First-principles data

r²SCAN+D3(BJ) predicts that zinc germanium arsenide (space group P-4m2) (remark: doubtful: it includes the strain energy of another functional's geometry) has an energy relative to the I-42d phase of 27.11 meV/atom.

GGA-PBE gives SiO2 (space group I41/amd) an energy relative to the I-42d phase of 242.4 meV/atom.

HSEsol predicts that chalcopyrite copper gallium sulfide (started as Cc) (remark: doubtful: it includes the strain energy of another functional's geometry) has an energy relative to the I-42d phase of -0.020 meV/atom.

r2SCAN meta-GGA gives germanium diselenide (space group Pa-3) (remark: doubtful: it includes the strain energy of another functional's geometry) an energy relative to the I-42d phase of 261.2 meV/atom.

DFT-LDA gives SiS2 (space group P42/nmc) an energy relative to the I-42d phase of 42.75 meV/atom.